Computed values

r2SCAN gives phoenicochroite (CrPb2O5) (+0.8% uniaxial strain along [100]) a strain energy of 0.223 meV atom⁻¹ and a tension-positive uniaxial stress of 0.560 GPa. PBE predicts that kesterite Cu2ZnSnSe4 [I-4, tetragonal] (+3.38% shear strain between [110] and [001]) has an average nearest-neighbor distance of 2.463 Å, a minimum first-shell coordination distance d_min of Se of 2.429 Å and a maximum distance from Se to its first-shell neighbors of 2.638 Å. r2SCAN gives ordered Mn3Al0.5In0.5 [Pm-3, cubic] a magnetic moment per atom of 2.06 μB/atom. PBE predicts that CrF2 [P42/mnm] (remark: not the ground state) has a theoretical density of 3.877 g/cc, an average nearest-neighbor distance of 1.979 Å, a lattice constant a of 4.666 Å, a cell parameter along the c axis of 3.540 Å and a mean Cr-site bond distance (CN = 6) of 2.132 Å. When CrF2 (P21/c) is measured, the density is 3.79 g/cm³ (298 K). PBEsol predicts that Na3AgS2 [Ibam] (+0.5% biaxial strain in the (001) plane) has a static dielectric constant κ of 7.1. PW91 gives CsNbO3 [Amm2, orthorhombic] a theoretical band gap E_g of 3.74 eV. PBEsol gives ZrS [P4/nmm, tetragonal] (-1% biaxial strain in the (100) plane) a DOS within ~0.2 eV of E_F of 0.582 states/eV per atom, a mean carrier speed at the Fermi energy of 5.834 10⁵ m/s, a strain energy of 2.040 meV atom⁻¹ and a mean in-plane stress σ_∥ (positive = tensile) of -2.071 GPa. LDA predicts that LiSb2NbO6 [P4mm, tetragonal] has a harmonic mean of the directional hole effective masses of 1.021 mₑ. PBE+D3(BJ) predicts that W2Mo2S7Se [Pm, monoclinic] has a theoretical band gap E_g of 0.80 eV. PBEsol gives Pb2GeSe3 [P-3m1, trigonal] (+1% biaxial strain in the (10-10) plane) a mean atomic volume of 26.2 Å3/atom. LDA gives rutile SnO2 a harmonic mean of the directional hole effective masses of 1.338 mₑ. MACE-MPA-0 (machine-learned potential) gives SrCaFeBiO6 [F-43m, cubic] (remark: not the ground state) a mean atomic volume of 13.7 Å3/atom. PBEsol predicts that TiGaAl [I4_1md, tetragonal] (+2% uniaxial strain along [001]) has a lattice constant a of 3.881 Å, a cell parameter along the c axis of 24.60 Å, a theoretical density of 5.183 g/cc, an average nearest-neighbor distance of 2.687 Å, a minimum first-shell coordination distance d_min of Ti of 2.688 Å and a maximum distance from Ti to its first-shell neighbors of 3.059 Å. HSE06 gives CrS [P63/mmc] a magnetic moment per atom of 0.00 μB/atom. B3LYP predicts that ordered Ga0.5Al0.5N [Cm, monoclinic] (Cm order with 44% unlike pairs) (remark: doubtful: it includes the strain energy of another functional's geometry) has a relative energy vs. the Cm ordering with 50% heteroatomic pairs of 1.072 meV atom⁻¹. PET-OMat-S (machine-learned potential) predicts that Zr2VRu3Si3 [Amm2, orthorhombic] has a wavenumber of the lowest-lying optical phonon at the Brillouin zone centre (negative if imaginary) of 102.3 cm-1.